Calculations on a polar o-phase (Pca21) ZrO₂ (111) film with 2 layers of metal ions and vacuum on both sides (polar axis along c, 4 H₂O adsorbed on each surface per 46 Å² cell) with r2SCAN+rVV10 (remark: not checked against measurements) yield a fraction of the bulk polar displacement present at the slab centre, along the bulk polar direction of 69 %, a mid-film cation–anion polar displacement (in-plane magnitude) of 0.211 Å and a relative cation–anion displacement at the centre of the film (positive for cations shifted towards the positive surface) of 0.049 Å.
With r2SCAN+rVV10, we obtain for a polar o-phase (Pca21) Hf₀.₅Zr₀.₅O₂ (101) film with 4 layers of metal ions and vacuum on both sides (polarization along c, alternating Hf and Zr planes, 1×2 supercell, 1 O²⁻ moved from the negative to the positive surface per 74 Å² cell) (remark: not checked against measurements; it may have no barrier to the lower form; only metastable) a fraction of the bulk polar displacement present at the slab centre, along the bulk polar direction of 106 %, a mid-film cation–anion polar displacement (in-plane magnitude) of 0.216 Å and a relative cation–anion displacement at the centre of the film (positive for cations shifted towards the positive surface) of 0.221 Å.
Calculations on a polar o-phase (Pca21) HfO₂ (100) film with 6 layers of metal ions and vacuum on both sides (polar axis: c, adsorbate: O as peroxide, atoms added per face per cell: 1, cell area: 25 Å²) with r2SCAN+rVV10 (remark: not checked against measurements) yield a fraction of the bulk polar displacement present at the slab centre, along the bulk polar direction of 88 %, a mid-film cation–anion polar displacement (in-plane magnitude) of 0.254 Å and a mid-film cation–anion polar displacement (out-of-plane magnitude) of 0.000 Å.
Calculations on a freestanding ZnO thin film with (112̄0) orientation and 10 cation layers derived from the wurtzite structure (P63mc) (with 1 × (2 N in place of 3 O) per side per cell, in-plane cell area 29 Å²) with r2SCAN+rVV10 (remark: not checked against measurements) yield a fraction of the bulk polar displacement present at the slab centre, along the bulk polar direction of 101 %, a mid-film cation–anion polar displacement (in-plane magnitude) of 0.628 Å and a mid-film cation–anion polar displacement (out-of-plane magnitude) of 0.000 Å.